Simulation summary

In3Au4Pd2 in C2/c, (001) surface, 5.1 Å slab
functional: DFT-r2SCAN
avg. NN distance rNN: 2.687 Å
vertical distance between the film's topmost and bottommost nuclei: 3.301 Å
shortest interatomic distance: 2.651 Å

InCuAuHf, (110)-oriented film, about 9 Å thick, with zinc in place of the outermost copper
functional: DFT-PBEsol
avg. NN distance rNN: 2.773 Å
thickness t measured between outermost atomic centres: 7.970 Å
nearest-neighbor distance between a substituted site and the rest of the film: 2.844 Å

Sn2Pd8Pt in Immm, (001) surface, 17.8 Å slab
functional: DFT-r2SCAN
avg. NN distance rNN: 2.689 Å
vertical distance between the film's topmost and bottommost nuclei: 16.21 Å
shortest interatomic distance: 2.632 Å

rutile molybdenum(IV) oxide, (101) surface, 5.2 Å slab
functional: DFT-r2SCAN
avg. NN distance rNN: 1.871 Å
vertical distance between the film's topmost and bottommost nuclei: 3.898 Å
shortest interatomic distance: 1.845 Å